Compound	Symmetry	System	Functional	Remark	Result
BaY2Te4	Pnma	gap: HSE06, wavelength: 750, thickness: 500	r²SCAN with independent particles and HSE06's gap, where absorption reaches 1 per μm	0.72 eV above the gap	threshold energy hν for an absorption coefficient of 1 per micron 2.19 eV
ZrO2	P42/nmc	gap: own, wavelength: 589, thickness: 500	r²SCAN+rVV10 with independent particles and r²SCAN+rVV10's gap, where absorption reaches 1 per μm	by direct transitions alone, 0.11 eV above the indirect gap	threshold energy hν for an absorption coefficient of 1 per micron 4.71 eV
perovskite lanthanum scandium oxide	-	-	r²SCAN with independent particles and HSE06's gap, where absorption reaches 1 per μm	-	threshold energy hν for an absorption coefficient of 1 per micron 6.05 eV
Be1 Mg1 Se2	I-42d, tetragonal	-	r²SCAN with independent particles and HSE06's gap, where absorption reaches 1 per μm	0.59 eV above the gap	threshold energy hν for an absorption coefficient of 1 per micron 4.25 eV
O9 Ti4 Tl2	C2/m, monoclinic	gap: HSE06, wavelength: 589, thickness: 500	r²SCAN with independent particles and HSE06's gap, where absorption reaches 1 per μm	by direct transitions alone, 0.27 eV above the indirect gap	threshold energy hν for an absorption coefficient of 1 per micron 4.22 eV
chalcopyrite CuAlSe2	I-42d	-	r²SCAN with independent particles and HSE06's gap, where absorption reaches 1 per μm	-	threshold energy hν for an absorption coefficient of 1 per micron 2.43 eV
silicon monoselenide (SiSe)	Cmc2_1, orthorhombic	-	r²SCAN with independent particles and HSE06's gap, where absorption reaches 1 per μm	by direct transitions alone, 0.14 eV above the indirect gap	threshold energy hν for an absorption coefficient of 1 per micron 1.16 eV
stannite CZGS	I-42m, tetragonal	gap: HSE06, wavelength: 589, thickness: 500	r²SCAN with independent particles and HSE06's gap, where absorption reaches 1 per μm	-	threshold energy hν for an absorption coefficient of 1 per micron 1.74 eV
Mo1 O6 V3	R3, rhombohedral	gap: HSE06, wavelength: 589, thickness: 50	r²SCAN+U with independent particles and HSE06's gap, where absorption reaches 1 per μm	by direct transitions alone, 0.21 eV above the indirect gap	threshold energy hν for an absorption coefficient of 1 per micron 2.14 eV
ScGaO3	C2/m	-	r²SCAN with independent particles and HSE06's gap, where absorption reaches 1 per μm	-	threshold energy hν for an absorption coefficient of 1 per micron 5.40 eV
beta-magnesium molybdate	-	gap: own, wavelength: 589, thickness: 500	r²SCAN with independent particles and r²SCAN's gap, where absorption reaches 1 per μm	by direct transitions alone, 0.17 eV above the indirect gap	threshold energy hν for an absorption coefficient of 1 per micron 4.28 eV
γ-Ba4Ta2O9	P6_3/m, hexagonal	gap: own, wavelength: 589, thickness: 500	r²SCAN with independent particles and r²SCANh's gap, where absorption reaches 1 per μm	-	threshold energy hν for an absorption coefficient of 1 per micron 5.55 eV
Sc1 Sr1 Te4 Y1	Pnma, orthorhombic	-	r²SCAN with independent particles and HSE06's gap, where absorption reaches 1 per μm	0.61 eV above the gap	threshold energy hν for an absorption coefficient of 1 per micron 1.89 eV
Ga1 In1 Se3	P6_1, hexagonal	-	r²SCAN+rVV10 with independent particles and HSE06's gap, where absorption reaches 1 per μm	-	threshold energy hν for an absorption coefficient of 1 per micron 2.44 eV
Fe7O4(PO4)4	P-1	gap: HSE06, wavelength: 589, thickness: 200	r²SCAN+U with independent particles and HSE06's gap, where absorption reaches 1 per μm	-	threshold energy hν for an absorption coefficient of 1 per micron 1.67 eV
Cl1 Cr1 La1 O4	P2_1/c, monoclinic	-	r²SCAN+U with independent particles and r²SCAN+U's gap, where absorption reaches 1 per μm	-	threshold energy hν for an absorption coefficient of 1 per micron 2.80 eV
O7 Sc2 Ti2	C2/m, monoclinic	gap: HSE06, wavelength: 589, thickness: 500	r²SCAN with independent particles and HSE06's gap, where absorption reaches 1 per μm	by direct transitions alone, 0.16 eV above the indirect gap	threshold energy hν for an absorption coefficient of 1 per micron 5.67 eV
Al1 In2 N3	Cmc2_1, orthorhombic	-	r²SCAN+rVV10 with independent particles and HSE06's gap, where absorption reaches 1 per μm	-	threshold energy hν for an absorption coefficient of 1 per micron 2.13 eV
Al1 O3 V1	R-3, rhombohedral	-	r²SCAN+U with independent particles and r²SCAN+U's gap, where absorption reaches 1 per μm	by direct transitions alone, 0.11 eV above the indirect gap	threshold energy hν for an absorption coefficient of 1 per micron 1.49 eV
tristrontium aluminate (Sr3Al2O6)	I4/mmm, tetragonal	gap: HSE06, wavelength: 589, thickness: 500	r²SCAN with independent particles and HSE06's gap, where absorption reaches 1 per μm	by direct transitions alone, 0.98 eV above the indirect gap	threshold energy hν for an absorption coefficient of 1 per micron 4.63 eV
Ni1 O10 Se2 V2	P-1, triclinic	gap: own, wavelength: 496, thickness: 200	r²SCAN+U with independent particles and r²SCAN+U's gap, where absorption reaches 1 per μm	by direct transitions alone, 0.19 eV above the indirect gap	threshold energy hν for an absorption coefficient of 1 per micron 2.49 eV
Ca2TaMoO6	P21/c	-	r²SCAN with independent particles and HSE06's gap, where absorption reaches 1 per μm	by direct transitions alone, 0.61 eV above the indirect gap	threshold energy hν for an absorption coefficient of 1 per micron 2.78 eV
iron(II) orthogermanate (Fe2GeO4)	Fd-3m, cubic	-	r²SCAN+U with independent particles and r²SCAN+U's gap, where absorption reaches 1 per μm	1.14 eV above the gap	threshold energy hν for an absorption coefficient of 1 per micron 2.79 eV
As2 Ba1 Ga2	P2_1/c, monoclinic	-	r²SCAN with independent particles and HSE06's gap, where absorption reaches 1 per μm	by direct transitions alone, 0.21 eV above the indirect gap	threshold energy hν for an absorption coefficient of 1 per micron 1.95 eV
In2AsP	P-4m2	-	an independent-particle absorption spectrum (r²SCAN+rVV10, shifted to HSE06's gap)	-	threshold energy hν for an absorption coefficient of 1 per micron 0.95 eV; IPA birefringence Δn(0) in the static limit 0.003; polarization anisotropy of the absorption onset 0.02 eV; static refractive index in the independent-particle approximation 3.21; ε∞ (IPA) 10.31; theoretical maximum solar cell efficiency for a film 50 nm thick 11.2 %
Sb3 Sc1 Te6	R-3m, rhombohedral	-	r²SCAN with independent particles and HSE06's gap, where absorption reaches 1 per μm	0.36 eV above the gap	threshold energy hν for an absorption coefficient of 1 per micron 1.09 eV
Ac1 Ga1 O3	Pm-3m, cubic	gap: HSE06, wavelength: 365, thickness: 500	r²SCAN with independent particles and HSE06's gap, where absorption reaches 1 per μm	by direct transitions alone, 0.12 eV above the indirect gap	threshold energy hν for an absorption coefficient of 1 per micron 5.06 eV
rocksalt zinc(II) sulfide	Fm-3m, cubic	gap: HSE06, wavelength: 633, thickness: 500	r²SCAN with independent particles and HSE06's gap, where absorption reaches 1 per μm	by direct transitions alone, 2.72 eV above the indirect gap	threshold energy hν for an absorption coefficient of 1 per micron 3.45 eV
Fe11 O16 Ti1	Pnnm, orthorhombic	-	r²SCAN+U with independent particles and r²SCAN+U's gap, where absorption reaches 1 per μm	by direct transitions alone, 0.35 eV above the indirect gap	threshold energy hν for an absorption coefficient of 1 per micron 1.24 eV
wurtzite magnesium selenide	P6_3mc, hexagonal	-	r²SCAN with independent particles and HSE06's gap, where absorption reaches 1 per μm	-	threshold energy hν for an absorption coefficient of 1 per micron 3.76 eV
magnesium ditantalate (MgTa2O6)	Pbcn, orthorhombic	gap: HSE06, wavelength: 800, thickness: 500	r²SCAN with independent particles and HSE06's gap, where absorption reaches 1 per μm	by direct transitions alone, 0.16 eV above the indirect gap	threshold energy hν for an absorption coefficient of 1 per micron 6.00 eV
ordered Sn0.8Ge0.2Te0.8Se0.2	R3m, rhombohedral	gap: own, wavelength: 589, thickness: 500	r²SCAN with independent particles and r²SCANh's gap, where absorption reaches 1 per μm	by direct transitions alone, 0.27 eV above the indirect gap	threshold energy hν for an absorption coefficient of 1 per micron 0.81 eV